{"formula": "orthorhombic AgK3Rb2O2Te", "sg": "Pmm2, no. 25", "xc": "SCAN+rVV10", "volume per atom [A^3/atom]": 31}